Computed values

1. MnNi₅Fe₂ (space group No. 139): rev-vdW-DF2+SOC theoretical band gap 0.00 eV
2. HfTa2Te6 (space group C2/m): r2SCAN+D3(BJ) shortest Hf nearest-neighbour distance 2.832 Å, maximum first-shell bond length around hafnium 2.862 Å
3. CO2 (space group Pbcn), at 3 GPa: vdW-DF3-opt2 lowest optical phonon frequency at Γ (imaginary shown as negative) -37.42 1/cm
4. ordered FeNi₂Se₀.₅S₁.₅ (space group No. 8): PBEsol enthalpy of formation -0.40 eV/atom